Calculated properties

With r²SCAN+rVV10, we obtain for SnKF3 [No. 19] a shear modulus G of 7 GPa and a Young's modulus of 19 GPa.
With r²SCAN+rVV10, we obtain for GeH6C2P2O6 [No. 173] a shear modulus G of 13 GPa and a Young's modulus of 32 GPa.
Calculations on Ra7Ba25O32 [R-3m] with DFT-r2SCAN yield a shear modulus G of 36 GPa and a Young's modulus of 93 GPa.
Calculations on V5W4S [Cmcm] with DFT-r2SCAN yield a shear modulus G of 113 GPa and a Young's modulus of 295 GPa.
With DFT-r2SCAN, we obtain for GaMo2WSi5 [No. 1] a shear modulus G of 164 GPa and a Young's modulus of 392 GPa.
Calculations on NiB [P63/mmc] with DFT-PBEsol yield a shear modulus G of 118 GPa and a Young's modulus of 309 GPa.
Calculations on Zr8C3N2 [C2/m] with DFT-r2SCAN yield a shear modulus G of 97 GPa and a Young's modulus of 243 GPa.
Calculations on Hf2NiGd4O12 [No. 1] with DFT-r2SCAN yield a shear modulus G of 58 GPa and a Young's modulus of 155 GPa.
Calculations on BeAl2SbAsTe [P3m1] with r²SCAN+rVV10 yield a shear modulus G of 38 GPa and a Young's modulus of 95 GPa.
With DFT-r2SCAN, we obtain for Nb12InSnSi4C6 [P-6] a shear modulus G of 99 GPa and a Young's modulus of 253 GPa.
With r²SCAN+rVV10, we obtain for La3KTe4 [No. 194] a shear modulus G of 19 GPa and a Young's modulus of 49 GPa.
With DFT-r2SCAN, we obtain for Ti6CN5 [No. 12] a shear modulus G of 205 GPa and a Young's modulus of 497 GPa.
With DFT-r2SCAN, we obtain for Ti8YbO6 [No. 10] a shear modulus G of 111 GPa and a Young's modulus of 272 GPa.
With DFT-r2SCAN, we obtain for Pd20Te7 [No. 148] a shear modulus G of 23 GPa and a Young's modulus of 66 GPa.
Calculations on MoAs2S [No. 2] with DFT-r2SCAN yield a shear modulus G of 38 GPa and a Young's modulus of 96 GPa.
Calculations on BiPt3Sb2 [No. 63] with DFT-PBEsol yield a shear modulus G of 33 GPa and a Young's modulus of 92 GPa.
With r²SCAN+rVV10, we obtain for Bi10Ca2O17 [No. 1] a shear modulus G of 15 GPa and a Young's modulus of 39 GPa.
Calculations on Pt4Zn5Mg3O16 [No. 8] with DFT-r2SCAN yield a shear modulus G of 63 GPa and a Young's modulus of 168 GPa.
Calculations on MnAg3In2 [Pm] with DFT-PBEsol yield a shear modulus G of 34 GPa and a Young's modulus of 91 GPa.
With DFT-r2SCAN, we obtain for PbPd6Mn [No. 166] a shear modulus G of 43 GPa and a Young's modulus of 119 GPa.
Calculations on BaV2TeO8 [P21/c] with DFT-r2SCAN yield a shear modulus G of 21 GPa and a Young's modulus of 55 GPa.
With r²SCAN+rVV10, we obtain for GaInNa2Ge4N8 [No. 1] a shear modulus G of 77 GPa and a Young's modulus of 199 GPa.
Calculations on ZnCo2 [No. 96] with DFT-r2SCAN yield a shear modulus G of 67 GPa and a Young's modulus of 175 GPa.
With DFT-r2SCAN, we obtain for Nb5Ge2B [I4/mcm] a shear modulus G of 107 GPa and a Young's modulus of 272 GPa.
Calculations on In2Pt2K [No. 139] with r²SCAN+rVV10 yield a shear modulus G of 20 GPa and a Young's modulus of 50 GPa.
Calculations on Ga2NiMg [No. 63] with DFT-r2SCAN yield a shear modulus G of 45 GPa and a Young's modulus of 116 GPa.
With DFT-r2SCAN, we obtain for B2AsP [No. 122] a shear modulus G of 155 GPa and a Young's modulus of 349 GPa.
With DFT-r2SCAN, we obtain for HfZrO4 [P21] a shear modulus G of 112 GPa and a Young's modulus of 287 GPa.
With DFT-r2SCAN, we obtain for Gd12V11O36 [P-1] a shear modulus G of 85 GPa and a Young's modulus of 219 GPa.
Calculations on Ba9Na14K4O18 [No. 99] with r²SCAN+rVV10 yield a shear modulus G of 32 GPa and a Young's modulus of 82 GPa.
With DFT-r2SCAN, we obtain for Be2Zn2MgTe5 [No. 119] a shear modulus G of 26 GPa and a Young's modulus of 66 GPa.
Calculations on rhombohedral alite (Ca3SiO5) with DFT-r2SCAN yield a shear modulus G of 54 GPa and a Young's modulus of 139 GPa. In the lab, Ca3SiO5 (phase not stated) shows a Young's modulus of 135 GPa.